We ran HSE06 on a Se-on-O substitution (SeO) in monoclinic zirconia (P21/c, no. 14) (on O bonded to 4 Zr at 2.21 Å on average, magnetization 1 μB per cell at charge +5 and 0 μB per cell at charge +4) (remark: it has rearranged away from the named sites; one charge is never the lowest (negative U); an unsure charge correction; the host itself traps this carrier about as well) and found that its (4+/5+) defect level above the top of the valence band is 0.29 eV and its (4+/5+) defect level below the bottom of the conduction band is 5.00 eV.
We ran HSE06 on a Zn-on-Al substitution (ZnAl) in alpha-alumina (net magnetization 1 μB (q = 0), 0 μB (q = -1)) and found that its (1-/0) defect level above the top of the valence band is 1.02 eV and its (1-/0) defect level below the bottom of the conduction band is 7.10 eV.
We ran DD-r2SCAN on the C-Mg pair (CO–MgSi) in alpha-quartz silica (minimum-energy configuration at every charge state) (remark: depends on the cell's size; the spin is unsure; not checked against measurements) and found that its (0/1+) defect level above the top of the valence band is 5.97 eV, its pressure derivative of the (+1/0) level position above the valence-band maximum is 173 meV/GPa and its pressure coefficient of the depth of the (+1/0) charge transition level below the conduction band edge is -44 meV/GPa.
When the B-H pair (B_C–H_i) in carbon (C) (Fd-3m, no. 227) (net magnetization 0 μB (q = 0), 1 μB (q = -1)) is calculated with r2SCAN (remark: the pair isn't bound at some charges; this method missed its lab check), the (1-/0) defect level above the top of the valence band is 3.52 eV and the (1-/0) defect level below the bottom of the conduction band is 0.84 eV.
When an Ag-on-In substitution (AgIn) in bixbyite indium oxide (minimum-energy configuration at every charge state) is calculated with DD-r2SCAN (remark: its two charges lie on unlike sites or axes; not checked against measurements), the (0/1+) defect level above the top of the valence band is 1.26 eV, the pressure derivative of the (+1/0) level position above the valence-band maximum is 20 meV/GPa and the pressure coefficient of the depth of the (+1/0) charge transition level below the conduction band edge is 16 meV/GPa.
When interstitial C (C_i) in γ-indium monoselenide (R3m, no. 160) is calculated with HSE06 (remark: a lower state may be missing; a charge may not be stable; this method missed its lab check), the (0/1+) defect level above the top of the valence band is 0.04 eV and the (0/1+) defect level below the bottom of the conduction band is 1.11 eV.
When interstitial Au in ScAl7N8 (Cm) (an ordered alloy) is calculated with G₀W₀@r2SCAN + r2SCAN relaxation energies (remark: a lower state may be missing; spin-orbit coupling matters here, and is left out; less sure for a partly filled d or f shell; the host's gap may be too narrow; not converged with the cell's size; not checked against measurements), the (1-/1+) defect level above the top of the valence band is 4.18 eV.
When Cl on C's site next to a vacancy of Si in 4H-SiC (P63mc) (on the hexagonal site of C and the quasi-cubic site of Si, net spin 2 μB at charge +1 and 1 μB at charge 0) is calculated with r2SCAN (remark: the spin is unsure; this method missed its lab check), the (0/1+) defect level above the top of the valence band is 1.15 eV and the (0/1+) defect level below the bottom of the conduction band is 1.46 eV.
When Co interstitial in a-Al2SiO5 (mean of per-cell minimum-energy sites) is calculated with r2SCAN+rVV10 on r2SCAN geometries (remark: not checked against measurements; a learned potential made the glass), the (1+/2+) defect level above the top of the valence band is 2.32 eV and the (1-/1+) defect level above the top of the valence band is 3.38 eV.
When the Mg-Mg pair (MgSc–MgSc) in cubic scandium oxide (Ia-3, no. 206) (minimum-energy configuration at every charge state) is calculated with r2SCAN (remark: the pair may not be bound; not checked against measurements), the (2-/0) defect level above the top of the valence band is 0.53 eV, the pressure derivative of the (0/-2) level position above the valence-band maximum is 4 meV/GPa and the pressure coefficient of the depth of the (0/-2) charge transition level below the conduction band edge is 4 meV/GPa.
We ran HSE06 on the La-Y pair (LaHf–YZr) in ordered Hf0.5Zr0.5O2 (Pc, no. 7) (alloy with ordered site occupancies, energetically preferred defect structure taken separately for each charge) (remark: the pair may not be bound; not checked against measurements) and found that its (2-/0) defect level above the top of the valence band is 1.08 eV, its pressure derivative of the (0/-2) level position above the valence-band maximum is 3 meV/GPa and its pressure coefficient of the depth of the (0/-2) charge transition level below the conduction band edge is 8 meV/GPa.
When a P-on-Si substitution (PSi) in zircon-type ZrSiO4 (μ_tot(q = 0) = 1 μB, μ_tot(q = -1) = 0 μB, q = 0 in a metastable atomic configuration) is calculated with r2SCAN (remark: one charge is never the lowest (negative U); it has rearranged away from the named sites; this method missed its lab check), the (1-/0) defect level above the top of the valence band is 3.90 eV and the (1-/0) defect level below the bottom of the conduction band is 1.34 eV.